Calculated properties

gas-phase reaction Y(iBu)3 → Y(iBu)2 + iBu / a collision-limit estimate on ωB97M(2)//PBE0-D3(BJ) (remark: not checked against measurements) / common logarithm of an upper bound on the high-pressure-limit rate constant in s⁻¹ at 200 °C: -11.3 / common logarithm of an upper bound on the high-pressure-limit rate constant in s⁻¹ at 300 °C: -5.7 / common logarithm of an upper bound on the high-pressure-limit rate constant in s⁻¹ at 400 °C: -1.7
gas-phase reaction AlMe2(hmds) → AlMe2 + hmds, hmds: bis(trimethylsilyl)amido / a collision-limit estimate on ωB97M(2)//PBE0-D3(BJ) (remark: not checked against measurements) / common logarithm of an upper bound on the high-pressure-limit rate constant in s⁻¹ at 200 °C: -32.3 / common logarithm of an upper bound on the high-pressure-limit rate constant in s⁻¹ at 300 °C: -23.1 / common logarithm of an upper bound on the high-pressure-limit rate constant in s⁻¹ at 400 °C: -16.7
gas-phase reaction Ir(Me-amd)(C2H4)2 → Ir(C2H4)2 + Me-amd, Me-amd: N,N'-dimethylacetamidinato / a collision-limit estimate on r2SCAN-D4//PBE0-D3(BJ) (remark: not checked against measurements) / common logarithm of an upper bound on the high-pressure-limit rate constant in s⁻¹ at 200 °C: -15.3 / common logarithm of an upper bound on the high-pressure-limit rate constant in s⁻¹ at 300 °C: -9.1 / common logarithm of an upper bound on the high-pressure-limit rate constant in s⁻¹ at 400 °C: -4.8
gas-phase reaction BCl2(acac) → BCl2 + acac, acac: acetylacetonato / a collision-limit estimate on ωB97M-V//PBE0-D3(BJ) (remark: not checked against measurements) / common logarithm of an upper bound on the high-pressure-limit rate constant in s⁻¹ at 200 °C: -41.5 / common logarithm of an upper bound on the high-pressure-limit rate constant in s⁻¹ at 300 °C: -30.6 / common logarithm of an upper bound on the high-pressure-limit rate constant in s⁻¹ at 400 °C: -22.9
the gas-phase reaction Si(SiH3)(NMe2)3 → Si(NMe2)3 + SiH3 / a collision-limit estimate on CCSD(T)//PBE0-D3(BJ) (remark: not checked against measurements) / common logarithm of an upper bound on the high-pressure-limit rate constant in s⁻¹ at 200 °C: -16.8 / common logarithm of an upper bound on the high-pressure-limit rate constant in s⁻¹ at 300 °C: -10.6 / common logarithm of an upper bound on the high-pressure-limit rate constant in s⁻¹ at 400 °C: -6.3
gas-phase reaction Ag(allyl) → Ag + allyl / a collision-limit estimate on CCSD(T)//PBE0-D3(BJ) (remark: not checked against measurements; the program warned about an electronic state) / common logarithm of an upper bound on the high-pressure-limit rate constant in s⁻¹ at 200 °C: 1.0 / common logarithm of an upper bound on the high-pressure-limit rate constant in s⁻¹ at 300 °C: 3.5 / common logarithm of an upper bound on the high-pressure-limit rate constant in s⁻¹ at 400 °C: 5.3
the gas-phase reaction YCp2(NHtBu) → YCp2 + NHtBu / a collision-limit estimate on ωB97M(2)//PBE0-D3(BJ) (remark: not checked against measurements) / common logarithm of an upper bound on the high-pressure-limit rate constant in s⁻¹ at 200 °C: -22.4 / common logarithm of an upper bound on the high-pressure-limit rate constant in s⁻¹ at 300 °C: -14.9 / common logarithm of an upper bound on the high-pressure-limit rate constant in s⁻¹ at 400 °C: -9.7
gas-phase reaction Ge(SiCl3)Cl3 → GeCl3 + SiCl3 / a collision-limit estimate on r2SCAN-D4//PBE0-D3(BJ) (remark: not checked against measurements) / common logarithm of an upper bound on the high-pressure-limit rate constant in s⁻¹ at 200 °C: -8.6 / common logarithm of an upper bound on the high-pressure-limit rate constant in s⁻¹ at 300 °C: -3.6 / common logarithm of an upper bound on the high-pressure-limit rate constant in s⁻¹ at 400 °C: -0.1